DFT results

1. oP10-chromium tetraboride(001), slab thickness = 4.2 Å: MACE-MPA-0 (machine-learned potential) surface formation energy 2.92 J m⁻²
2. monoclinic gold gallium antimonide (Au8Ga2Sb) (space group C2/m, #12), (110) facet, slab thickness = 3.7 Å: HSE06 (remark: doubtful: it includes the strain energy of another functional's geometry) surface formation energy 0.71 J m⁻²
3. monoclinic Ta5Cu intermetallic (space group C2/m, #12), (110) facet, slab thickness = 9.6 Å: PBEsol surface formation energy 2.90 J m⁻²
4. orthorhombic perovskite strontium tin oxide(001) (space group Pnma, #62), slab thickness = 5.7 Å: HSE12s (remark: doubtful: it includes the strain energy of another functional's geometry) surface formation energy 1.13 J m⁻²
5. YbHgSn (space group P63mc), (11-20) surface, 4.8 Å film: HSEsol (remark: doubtful: it includes the strain energy of another functional's geometry) surface formation energy 0.97 J m⁻²
6. orthorhombic ordered Zr0.5Ti0.5PtSi(010) (space group Pmc21, #26), slab thickness = 14.9 Å: r2SCAN surface formation energy 2.36 J m⁻²
7. monoclinic WMo2Al8 intermetallic (space group C2/m, #12), (100) facet, slab thickness = 13.5 Å: r²SCAN+SOC (remark: doubtful: it includes the strain energy of another functional's geometry) surface formation energy 2.47 J m⁻²
8. Sc2ZnAl2 (space group P4/mbm), (100) surface, 9.8 Å film: PET-OMat-S (machine-learned potential) surface formation energy 1.36 J m⁻²
9. orthorhombic InTaO4 (indium orthotantalate) (space group Cmmm, #65), (100) facet, slab thickness = 10.1 Å: MACE-MPA-0 (machine-learned potential) surface formation energy 1.82 J m⁻²
10. MgZnS2 (space group I-42d), (110) surface, 5.9 Å film: r2SCAN surface formation energy 0.64 J m⁻²
11. rhombohedral Ba2Pt6GeAs(11-20) (space group R-3m, #166), slab thickness = 10.0 Å: HSEsol (remark: doubtful: it includes the strain energy of another functional's geometry) surface formation energy 0.98 J m⁻²
12. orthorhombic lanthanum platinum arsenide (La2PtAs) (space group Cmcm, #63), (010) facet, slab thickness = 11.8 Å: WC (remark: doubtful: it includes the strain energy of another functional's geometry) surface formation energy 0.68 J m⁻²